Calculated properties

Calculations on the gas-phase ligand exchange SiH2ClCH3 + SiH4 → SiH3Cl + SiH3CH3 with ωB97M-V//ωB97X-D3(BJ) (remark: not checked against measurements) yield a 298 K reaction enthalpy of 11.8 kJ/mol, a ΔG_r at 1 bar and 100 °C of 10.4 kJ/mol, a ΔG_r at 1 bar and 200 °C of 10.0 kJ/mol, a ΔG_r at 1 bar and 300 °C of 9.7 kJ/mol and a ΔG_r at 1 bar and 400 °C of 9.3 kJ/mol.

With PBE0-D3(BJ)//ωB97X-D3(BJ), we obtain for the gas-phase reaction Hf(N(CH3)2)3Cp + Si(NH2)4 → Hf(N(CH3)2)3(NH2) + Si(NH2)3(cyclo[CHCHCHCHCH]) (second reactant: a molecular model of an amino group; surface modeled: silicon nitride) (remark: not checked against measurements) a 298 K reaction enthalpy of 127.1 kJ/mol.

Calculations on gas-phase ligand exchange between Mo(CH₂CHCH₂)₄ and BH₃ to form MoH(CH₂CHCH₂)₃ and BH₂CH₂CHCH₂ with ωB97M-V//ωB97X-D3(BJ) (remark: not checked against measurements) yield a 298 K reaction enthalpy of 21.8 kJ/mol, a ΔG_r at 1 bar and 100 °C of -8.5 kJ/mol, a ΔG_r at 1 bar and 200 °C of -16.1 kJ/mol, a ΔG_r at 1 bar and 300 °C of -23.6 kJ/mol and a ΔG_r at 1 bar and 400 °C of -31.0 kJ/mol.

Calculations on SiBr₃Cl + HCl → SiBr₂Cl₂ + HBr (gas-phase protonolysis) with CCSD(T)//ωB97X-D3(BJ) yield a 298 K reaction enthalpy of -5.1 kJ/mol.

Calculations on GeH₂(OH)₂ + H₂O → GeH(OH)₃ + H₂ (gas-phase protonolysis) with ωB97M-V//ωB97X-D3(BJ) yield a 298 K reaction enthalpy of -39.8 kJ/mol, a ΔG_r at 1 bar and 100 °C of -33.5 kJ/mol, a ΔG_r at 1 bar and 200 °C of -32.2 kJ/mol, a ΔG_r at 1 bar and 300 °C of -31.1 kJ/mol and a ΔG_r at 1 bar and 400 °C of -30.3 kJ/mol.

Calculations on SiBr₃F + HF → SiBr₂F₂ + HBr (gas-phase protonolysis) with ωB97M-V//ωB97X-D3(BJ) yield a 298 K reaction enthalpy of -61.0 kJ/mol, a ΔG_r at 1 bar and 100 °C of -63.5 kJ/mol, a ΔG_r at 1 bar and 200 °C of -64.3 kJ/mol, a ΔG_r at 1 bar and 300 °C of -65.1 kJ/mol and a ΔG_r at 1 bar and 400 °C of -65.9 kJ/mol.

With PBE0-D3(BJ)//ωB97X-D3(BJ), we obtain for the gas-phase protolysis Co(tmeda)Cl2 + (CH3)2NNH2 → Co(CH3N(CH3)NH)(tmeda)Cl + HCl (tmeda: tetramethylethylenediamine) (remark: the same calculation in ωB97M-V missed its lab check on transition metals' reaction enthalpies) a 298 K reaction enthalpy of 115.4 kJ/mol.

With PBE0-D3(BJ)//ωB97X-D3(BJ), we obtain for MoH₃Cl₂ + H₂ → MoH₄Cl + HCl (gas-phase protonolysis) (remark: the same calculation in ωB97M-V missed its lab check on transition metals' reaction enthalpies) a 298 K reaction enthalpy of 141.8 kJ/mol.

With PW6B95-D3(BJ)//ωB97X-D3(BJ), we obtain for the gas-phase ligand exchange MoH2(EtCp)2 + AlH3 → MoH3(EtCp) + AlH2(EtCp) (remark: not checked against measurements) a 298 K reaction enthalpy of 241.6 kJ/mol.

With PW6B95-D3(BJ)//ωB97X-D3(BJ), we obtain for the gas-phase protolysis MnCp2 + HBr → MnCpBr + CpH (remark: the same calculation in ωB97M-V missed its lab check on transition metals' reaction enthalpies; a ground state's spin is unsure) a 298 K reaction enthalpy of -59.9 kJ/mol.

Calculations on SiCl₄ + (CH₃)₂NNH₂ → SiCl₃NHN(CH₃)₂ + HCl (gas-phase protonolysis) with PW6B95-D3(BJ)//ωB97X-D3(BJ) yield a 298 K reaction enthalpy of 9.4 kJ/mol.

Calculations on the gas-phase insertion MoH2(EtCp)2 + SiH2 → MoH(EtCp)2(SiH3) with r2SCAN-D4//ωB97X-D3(BJ) (remark: the same calculation in ωB97M-V missed its lab check on transition metals' reaction enthalpies) yield a 298 K reaction enthalpy of -283.6 kJ/mol.

With ωB97M-V//ωB97X-D3(BJ), we obtain for the gas-phase protolysis Mo(CH2CHCH2)Cp(CO)2 + HBr → MoCpBr(CO)2 + CH3CHCH2 (remark: this method missed its lab check on transition metals' reaction enthalpies) a 298 K reaction enthalpy of 0.5 kJ/mol, a ΔG_r at 1 bar and 100 °C of -20.3 kJ/mol, a ΔG_r at 1 bar and 200 °C of -25.3 kJ/mol, a ΔG_r at 1 bar and 300 °C of -30.2 kJ/mol and a ΔG_r at 1 bar and 400 °C of -34.8 kJ/mol.

With PW6B95-D3(BJ)//ωB97X-D3(BJ), we obtain for the gas-phase ligand exchange Ru(EtCp)(dmpd) + AlCl3 → Ru(EtCp)Cl + Al(dmpd)Cl2 (dmpd: 2,4-dimethylpentadienyl) (remark: not checked against measurements) a 298 K reaction enthalpy of 159.2 kJ/mol.

With CCSD(T)//ωB97X-D3(BJ), we obtain for gas-phase ligand exchange between ReF₆ and Al(CH₃)₂Cl to form ReClF₅ and Al(CH₃)₂F (remark: not checked against measurements; strong spin-orbit coupling is left out) a 298 K reaction enthalpy of -23.2 kJ/mol.

Calculations on the gas-phase protolysis WBr2F3 + HF → WBrF4 + HBr with PBE0-D3(BJ)//ωB97X-D3(BJ) (remark: the same calculation in ωB97M-V missed its lab check on transition metals' reaction enthalpies; strong spin-orbit coupling is left out) yield a 298 K reaction enthalpy of 0.2 kJ/mol.

With CCSD(T)//ωB97X-D3(BJ), we obtain for gas-phase ligand exchange between PtH₃F₃ and BH₃ to form PtH₄F₂ and BH₂F (remark: not checked against measurements; a species has a lower, rearranged form; strong spin-orbit coupling is left out; a species is a high-lying triplet, not what would really form) a 298 K reaction enthalpy of -262.3 kJ/mol.

Calculations on the insertion reaction WBr₅ + SiHCl → W(SiHBrCl)Br₄ in the gas phase with PW6B95-D3(BJ)//ωB97X-D3(BJ) (remark: the same calculation in ωB97M-V missed its lab check on transition metals' reaction enthalpies; strong spin-orbit coupling is left out; the bond is only partly broken in the product) yield a 298 K reaction enthalpy of -228.9 kJ/mol.

With PW6B95-D3(BJ)//ωB97X-D3(BJ), we obtain for Zr(NH₂)₂F₂ + NH₃ → Zr(NH₂)₃F + HF (gas-phase protonolysis) (remark: the same calculation in ωB97M-V missed its lab check on transition metals' reaction enthalpies) a 298 K reaction enthalpy of 116.8 kJ/mol.

With PW6B95-D3(BJ)//ωB97X-D3(BJ), we obtain for gas-phase ligand exchange between TiBr₄ and TiCl₄ to form TiBr₃Cl and TiBrCl₃ (remark: not checked against measurements) a 298 K reaction enthalpy of 0.4 kJ/mol.

Calculations on gas-phase ligand exchange between VCl₄ and AlI₃ to form VCl₃I and AlClI₂ with CCSD(T)//ωB97X-D3(BJ) (remark: not checked against measurements) yield a 298 K reaction enthalpy of -13.5 kJ/mol.

With ωB97M-V//ωB97X-D3(BJ), we obtain for the gas-phase protolysis SiCl3CH3 + HCl → SiCl4 + CH4 a 298 K reaction enthalpy of -69.5 kJ/mol, a ΔG_r at 1 bar and 100 °C of -62.8 kJ/mol, a ΔG_r at 1 bar and 200 °C of -60.7 kJ/mol, a ΔG_r at 1 bar and 300 °C of -58.4 kJ/mol and a ΔG_r at 1 bar and 400 °C of -55.9 kJ/mol.

With PBE0-D3(BJ)//ωB97X-D3(BJ), we obtain for gas-phase ligand exchange between PtH(CH₃)(CO)₂ and SiH₄ to form PtH₂(CO)₂ and SiH₃CH₃ (remark: not checked against measurements) a 298 K reaction enthalpy of -49.5 kJ/mol.

With r2SCAN-D4//ωB97X-D3(BJ), we obtain for the gas-phase ligand exchange Ni(EtCp)2 + Al(CH3)3 → Ni(EtCp)(CH3) + Al(EtCp)(CH3)2 (remark: not checked against measurements) a 298 K reaction enthalpy of 114.6 kJ/mol.